Simulation summary

SiMeCl3 adsorbed on Si(100)-(2×1), with one Cl on each dimer atom, molecular adsorption, coverage 0.85 nm⁻² by r2SCAN+rVV10 -> shortest nonbonded distance from adsorbate Cl to surface Cl 3.62 Å, largest change in Si-Cl bond length on adsorption 0.005 Å, largest change in Si-C bond length on adsorption -0.001 Å, largest change in C-H bond length on adsorption 0.000 Å